When CsTaTeO6 (P312) is calculated with r2SCAN, the ε_∞ (r2SCAN) is 3.13.

We ran r2SCAN on Li4AgCl5 (I4/mmm) and found that its ε_∞ (r2SCAN) is 3.17.

We ran r2SCAN on Cs2RbHgH4F (I4/mcm) and found that its ε_∞ (r2SCAN) is 3.09.

When NiSbAs (Cc) is calculated with r2SCAN, the ε_∞ (r2SCAN) is 26.80.

When NaBF4 (I-42m) is calculated with r2SCAN, the ε_∞ (r2SCAN) is 1.76.

We ran r2SCAN on Sn2P2Se6 (Pc) and found that its ε_∞ (r2SCAN) is 9.35.

We ran r2SCAN on sodium niobium nitride (NaNbN2) (Pna21) and found that its ε_∞ (r2SCAN) is 6.01.

When lead iodide (PbI2) (Pn-3m) is calculated with r2SCAN, the ε_∞ (r2SCAN) is 5.45. Measurements on PbI2 (2H, P-3m1) find an electronic permittivity of 5.9 (along c).